Simulation summary

[PBEsol ΔSCF on r2SCAN+rVV10 geometries] dried amorphous SiO₂ surface with strained, exposed Si and a free OH density of 1.4 nm⁻², surface O atom (bonded to Si, and to C of the adsorbate; 0.2 Å below the adsorbate-free surface's top heavy atom) beside reacted butanal (inserted into a surface Si-O bond), θ = 0.69 nm⁻² (remark: its lab check passed, but had no case like this; one small patch, and a learned potential made the glass; the surface is metastable, as it has a lower form; other products may be lower): EB(O 1s) (adsorbate-free surface E_vac = 0, calibrated to one experimental line) = 538.19 eV, ΔEB(O 1s) relative to the substrate line = 0.02 eV
[HSE06 ΔSCF on r2SCAN+rVV10 geometries] amorphous HfO₂ bearing 6.7 OH groups per square nanometer, surface O atom (bonded to Hf, and to Ti of the adsorbate; 0.2 Å above the adsorbate-free surface's top heavy atom) beside intact adsorbed TiCl4, θ = 0.84 nm⁻² (remark: its lab check passed, but had no case like this; one small patch, and a learned potential made the glass; a bond of the surface opens): EB(O 1s) (adsorbate-free surface E_vac = 0, calibrated to one experimental line) = 534.77 eV, ΔEB(O 1s) relative to the substrate line = 0.42 eV